First-principles data

According to DFT-HSE06, Ga$_{2}$GeMn$_{5}$ (I$\bar{4}$m2) (remark: not the ground state) has a density of electronic states g(E) within roughly 0.4 eV on either side of the Fermi level of 0.403 states/eV per atom and a largest atomic spin magnetic moment of 4.447 μ_B.
According to PET-MAD-S 1.6 (machine-learned potential), AuH$_{6}$InRb$_{2}$ (I4/mmm) has a Voigt–Reuss–Hill shear modulus of 25.44 GPa, a VRH Young's modulus of 60.06 GPa, an elastic constant C$_{11}$ of 86.27 GPa, an elastic constant C$_{12}$ of 17.48 GPa, an elastic constant C$_{13}$ of 16.70 GPa and an elastic constant C$_{33}$ of 34.10 GPa.
According to EAM (force field), AgPd$_{5}$ (C2/m) (+2% (001) biaxial strain) has a strain energy of 8.553 meV per atom and an average in-plane normal stress (+ tensile, − compressive) of 4.270 GPa.
According to DFT-r2SCAN, I$_{2}$Li$_{5}$N (Immm) has a formation enthalpy of -1.03 eV per atom.
According to PET-OMAD-S (machine-learned potential), C$_{4}$SiTa$_{2}$V (P3m1) has a formation enthalpy of 0.07 eV per atom.
At the vdW-DF-cx level, mitrofanovite Pt$_{3}$Te$_{4}$ shows a density of electronic states g(E) within roughly 0.2 eV on either side of the Fermi level of 0.382 states/eV per atom.
According to SCAN+rVV10, Hf2Ti2SnS10 (C2/m) has a computed band gap of 0.67 eV.
At the DFT-r2SCAN level, SbTe$_{2}$ (C2/m) shows a formation enthalpy of -0.06 eV per atom.
According to GFN1-xTB (tight binding), epsilon-NTi$_{2}$ (P4$_{2}$/mnm) ([110], [001] shear strain component = +3%) has a strain energy of 2.943 meV per atom and a τ of 2.526 GPa.
According to PET-MAD-S 1.6 (machine-learned potential), Sn$_{2}$Y (Cmcm) (-1.2% (001) biaxial strain) has a strain energy of 2.422 meV per atom and an average in-plane normal stress (+ tensile, − compressive) of -1.230 GPa.
According to HSE12s, Au$_{7}$Mo (P$\bar{6}$m2) has a density of electronic states g(E) within roughly 0.2 eV on either side of the Fermi level of 0.452 states/eV per atom.
According to DFT-HSE06, Sr6LiMgIn4 intermetallic (C2/m, monoclinic) (-1.5% uniaxial strain along [100]) has a cell volume per atom of 34.4 Å³ per atom.
At the SevenNet-l3i5 (machine-learned potential) level, Sc7Ni2Te2 (Imm2) (remark: without LO-TO splitting) shows a highest optical phonon frequency at Γ of 236 cm⁻¹.
According to DFT-HSE06, MgZnSeTe (Pmm2) has a computed band gap of 2.23 eV.
According to HSEsol, CdMnSi (P4/nmm) has a computed band gap of 0.00 eV.
According to rVV10, NiCuAl (Imma) (at 3 GPa) has a cell volume per atom of 12.6 Å³ per atom.
According to LDA+SOC, HgV (P2$_{1}$/m) has a density of electronic states g(E) within roughly 0.2 eV on either side of the Fermi level of 1.054 states/eV per atom.
According to MACE-MPA-0 (machine-learned potential), AlFeMnRu (F$\bar{4}$3m) (remark: not the ground state) has a frequency of the lowest Γ-point optical mode (negative values denote imaginary frequencies) of 189.8 cm⁻¹.
At the OFR2 level, Fe3Si2 (R-3m) (-1.5% biaxial strain in the (0001) plane) shows a density of electronic states g(E) within roughly 0.2 eV on either side of the Fermi level of 0.536 states/eV per atom, a spin polarization near E$_{F}$ of -69.85 %, a largest atomic spin magnetic moment of 1.697 μ_B, a strain energy of 9.195 meV per atom and an average in-plane normal stress (+ tensile, − compressive) of -7.913 GPa.
At the DFT-PBEsol level, Mg$_{2}$PbSe$_{2}$Te (Immm) ([001] axis strained uniaxially by +1.5%) shows a harmonic mean of the directional hole effective masses of 0.132 m₀, a strain energy of 1.422 meV per atom and a longitudinal stress in uniaxial tension (+) or compression (−) of 1.212 GPa.
At the DFT-r2SCAN level, B$_{2}$GaInN$_{4}$ (P3m1) shows a strong-absorption edge at α = 10 × 10⁴ cm⁻¹ of 3.392 eV, a power reflection coefficient at 589 nm of 18.76 %, a n(589 nm) of 2.518, an extinction coefficient at 589 nm of 0.149, a n(193 nm) of 2.635 and an extinction coefficient at 193 nm of 0.804.
According to GW (G₀W₀@HSE06), AuBr$_{4}$Cl$_{2}$CuRb$_{2}$ (I4/mmm) has a computed smallest direct gap of 1.439 eV.
At the rVV10 level, Sn$_{4}$Te$_{10}$V (P$\bar{3}$m1) shows a cell volume per atom of 31.7 Å³ per atom.
According to DFT-PBEsol, copper gold telluride (Cu2AuTe6) (P-31m, trigonal) (on the lattice of Pd2AuTe6) has a density of electronic states g(E) within roughly 0.2 eV on either side of the Fermi level of 0.511 states/eV per atom.